Calculated properties

Pt(111) (clean surface), MoO2Cl2 adsorbed on a full inhibitor layer of (dimethylamino)trimethylsilane (bound by SiMe3(NMe2) → SiC5H14N* + ½ H2; 1.8 per nm²), cell footprint 1.67 nm² by r²SCAN+rVV10 (remark: not checked against measurements) => E_ads of the molecule (negative = bound) -0.65 eV
Cu(111) (clean surface), tricarbonyl(trimethylenemethane)ruthenium adsorbed on a full inhibitor layer of methanesulfonic acid (bound by MeSO3H → CH3SO3* + ½ H2; 5.4 per nm²), cell footprint 1.48 nm² by optB88-vdW//r²SCAN+rVV10 (remark: not checked against measurements; the reference layer relaxed to a lower form) => E_ads of the molecule (negative = bound) -0.60 eV